Q: What does r2SCAN+rVV10 give for tricarbonyl(trimethylenemethane)ruthenium adsorbed on a full inhibitor layer of (dimethylamino)trimethylsilane (bound by SiMe3(NMe2) + H* → SiC3H9* + C2H7N; 0.7 per nm²) on SiOCH model surface of methylated a-SiO2 (2.8 Si-CH3/nm², 1.4 OH/nm²) (1.45 nm² supercell) (remark: one patch of a glass that a learned potential made; the slab may have a lower form)?
A: The minimum interatomic distance between H of the adsorbed molecule and Si of the substrate surface is 2.92 Å, the height of the precursor Ru atom above the topmost heavy atom of the undisturbed layer is -0.1 Å and the Q_Bader(adsorbate) is -0.01 e.